Calculated properties

Q: What does DFT-r2SCAN give for NaZr3O2N2 in P63/mmc?
A: The atomic volume is 12 Å3/atom.

Q: What does DFT-r2SCAN give for the thulium tantalum carbide Tm₆Ta₅C₁₁ in C2/m, monoclinic?
A: The G is 161 GPa and the Young modulus is 387 GPa.

Task: estimate the DFT-r2SCAN result for the sodium lithium fluoride NaLiF₂ in P4/mmm, tetragonal.
Answer: G 43 GPa and Young modulus 104 GPa

Q: What does DFT-r2SCAN give for the magnesium titanium oxide Mg₅Ti₃O₈ in P-6m2, hexagonal?
A: The bulk modulus K is 197 GPa.